Within HSE06 ΔSCF on r2SCAN geometries, a metal with a share of the trapped electrons at an O vacancy holding one H (charge -1; with two electrons trapped on metals) in amorphous oxide of In and Ga in the atomic ratio 2:1 (remark: not checked against measurements; a learned potential made the glass; some sites may ionize in a larger cell; most sites are probably less stable than at charge +1) is found to have an In 3d ΔBE spread (1σ over the 5 selected sites that are In) of 0.24 eV.

The metal atom (of those within 4 Å) whose 1s level changes most at interstitial H (charge +1) in a-InGaZnO (In:Ga:Zn = 2:1:1) was studied in r2SCAN ΔSCF (remark: not checked against measurements; a learned potential made the glass; some sites include a lasting rearrangement of the glass), where its In 3d ΔBE spread (1σ over the 17 selected sites that are In) equals 0.31 eV.

Within r2SCAN ΔSCF, the metal atom (of those within 4 Å) whose 1s level changes most at interstitial H (charge +1) in amorphous In-Ga-Zn oxide (In:Ga:Zn = 2:1:2) (remark: not checked against measurements; a learned potential made the glass; some sites include a lasting rearrangement of the glass) is found to have an In 3d ΔBE spread (1σ over the 6 selected sites that are In) of 0.18 eV.

Within HSE06 ΔSCF on r2SCAN geometries, the nearest metal to an H on metal at an O vacancy holding two H (charge +2) in amorphous-phase InGaZnO4 (remark: not checked against measurements; a learned potential made the glass; some sites aren't minima in HSE06) is found to have an In 3d ΔBE spread (1σ over the 4 selected sites that are In) of 0.27 eV.

Within LAK ΔSCF on r2SCAN geometries, a metal with a share of the trapped electrons at interstitial H (charge -1; with two electrons trapped on metals) in a-InGaZnO (In:Ga:Zn = 1:1:4) (remark: not checked against measurements; a learned potential made the glass; some sites may ionize in a larger cell; some sites aren't minima in HSE06; some sites include a lasting rearrangement of the glass; most sites are probably less stable than at charge +1) is found to have an In 3d ΔBE spread (1σ over the 16 selected sites that are In) of 0.20 eV.

The nearest metal to an H on metal at interstitial H (charge -1) in amorphous oxide of In and Zn in the atomic ratio 2:1 was studied in HSE06 ΔSCF on r2SCAN geometries (remark: not checked against measurements; a learned potential made the glass; some sites aren't minima in HSE06; most sites probably have a lower form), where its In 3d ΔBE spread (1σ over the 4 selected sites that are In) equals 0.21 eV.

The metal atom (of those within 4 Å) whose 1s level changes most at an O vacancy (charge +2) in a-InGaZnO (In:Ga:Zn = 5:1:3) was studied in LAK ΔSCF on r2SCAN geometries (remark: not checked against measurements; a learned potential made the glass; some sites aren't minima in HSE06; some sites include a lasting rearrangement of the glass), where its In 3d ΔBE spread (1σ over the 10 selected sites that are In) equals 0.31 eV.

Within HSE06 ΔSCF on r2SCAN geometries, a metal with a share of the trapped electrons at interstitial H (charge -1; with two electrons trapped on metals) in a-InGaZnO (In:Ga:Zn = 1:1:2) (remark: not checked against measurements; a learned potential made the glass; some sites may ionize in a larger cell; some sites aren't minima in HSE06; most sites include a lasting rearrangement of the glass; most sites are probably less stable than at charge +1) is found to have an In 3d ΔBE spread (1σ over the 20 selected sites that are In) of 0.32 eV.